Computed values

[r²SCAN, harmonic] La2Cu15Al2 in R-3m: lowest zone-center optical phonon frequency from r2SCAN (imaginary modes shown as negative) = 49 cm-1, highest zone-centre mode frequency from r²SCAN, neglecting LO–TO splitting = 351 cm-1, minimum r2SCAN phonon frequency at cell-doubling zone-boundary points (negative if imaginary) = 44 cm-1, wavenumber of the largest imaginary mode at the r²SCAN level (written as negative, 0 if absent) = 0 cm-1, ω_max (r2SCAN) = 354 cm-1, average phonon frequency ⟨ω⟩ calculated with r2SCAN = 155 cm-1
[r²SCAN] Y2Mn2Si2C in C2/m: density ρ = 5.12 g cm⁻³, formation energy ΔEcp relative to the most competing phases = -37 meV/atom, cohesive energy = 5.18 eV atom⁻¹, total DOS at the Fermi energy = 0.46 per eV per atom
[r²SCAN] Zr3TiN4 in Pm-3m: B0 = 260 GPa
[r²SCAN] Zr6N in P-31m: intrinsic resistivity at 300 K = 90 μΩ cm
[r²SCAN] La3Si2O in C2/c, (111) surface: γ_surf = 0.8 J/m²
[r²SCAN] Zr3Al2O in P4/mbm, (310) surface plane: γ_surf = 1.4 J/m²
[r²SCAN] hexagonal antiperovskite Ba3BiN: density ρ = 6.13 g cm⁻³, formation energy ΔEcp relative to the most competing phases = -136 meV/atom, cohesive energy = 3.68 eV atom⁻¹
[phonons at Γ and the response to a field (r²SCAN)] ZnGeAsP in Cc, temperature: 600, bands: hse06, carriers: electrons, doping: 19: total (electronic + ionic) dielectric constant passed to AMSET = 13.4, effective energy of the polar optical phonons = 39 meV
[rev-vdW-DF2] Rb2S in Pnma: highest zone-centre vibrational wavenumber excluding the longitudinal-optical (LO) shift = 192 cm-1
[r²SCAN] MgGeO3 ilmenite: κL along the highest-κ direction at room temperature (r2SCAN, BTE) = 18.24 W/m·K, lattice thermal conductivity enhancement on isotopic purification at room temperature (r2SCAN) = 2.71 %
[GGA-PBEsol] AgZn2InTe4 in I-42m, temperature: 300: κL along the c axis at room temperature from the phonon BTE with PBEsol = 4.17 W/m·K
[Boltzmann equation in r²SCAN+rVV10] In7GaAs8 in F-43m: ratio of κL in the most conductive direction to that in the least conductive at room temperature (Boltzmann transport, r²SCAN) = 1.00, lattice thermal conductivity along the least conductive direction at room temperature (BTE, r2SCAN) = 17.34 W/m·K, average frequency-normalised phonon linewidth at room temperature (Boltzmann transport, r2SCAN) = 0.97 %, average lattice thermal conductivity at room temperature from the Boltzmann transport equation with r2SCAN = 17.34 W/m·K
[r²SCAN] Pd5InAl2 in I4/mmm: net magnetic moment μ = 0.0 Bohr magnetons per atom
[r²SCAN] AgMn4Se8 in F-43m, (100) surface plane: γ_surf = 0.2 J/m²
[HSE] Ca3Al2O6 in R-3c: net magnetic moment μ = 0.0 Bohr magnetons per atom
[r²SCAN] YZr2Ru3 in P4/mmm: λ⟨ω²⟩ (r2SCAN, with any SOC correction) = 42 meV², α²F-weighted log-average phonon energy from r2SCAN, including any correction for SOC = 17.3 meV
[r²SCAN+rVV10] Mg2SnSiP4 in I-4: maximum acousto-optic figure of merit M2 for longitudinal waves = 10.00 10⁻¹⁵ s³/kg, highest value of the Brillouin figure n⁷p²/(ρv) = 15.8 10⁻⁹ m² s/kg, orientation-averaged dn/dp = -4.87 10⁻³ per GPa, maximum stress-optic coefficient = 29.72 per TPa
[perturbation theory (r²SCAN)] Hg2GeSe4 in I-4: optical dielectric constant (AMSET input) = 9.4
[G0W0 from r²SCAN] Pd4S in P-421c: inelastic lifetime τ of 2 eV electrons in the G0W0 approximation = 7.6 fs, hot-electron inelastic mean free path at 2 eV calculated with G0W0 = 3.4 nm, hot-electron inelastic mean free path at 5 eV calculated with G0W0 = 1.29 nm, quasihole lifetime at 2 eV from one-shot GW = 2.3 fs, hot-hole inelastic mean free path λh at 2 eV from one-shot GW = 0.3 nm
[r²SCAN+rVV10] Cd(H2PO2)2 in C2/c, (201) surface plane: γ_surf = 0.3 J/m²
[r²SCAN] Fe3AlSi2 in P4/mmm: volume = 11 Å^3/atom
[DD-RSH-CAM with spin-orbit coupling] Al2Te4O11 in P21/c: theoretical band gap = 5.1 eV
[r²SCAN] NiVTe2 in Pmna, (010) surface plane: workfunction = 4.7 eV
[GGA-PBEsol] Hf6N5 in C2/m, (11-1) surface plane: workfunction = 3.7 eV